Simulation summary

Crystal, Symmetry, Theory, Hole effective mass (harmonic mean over directions) [m_e]
MgCdSeTe, R3m, GLLB-SC, 0.323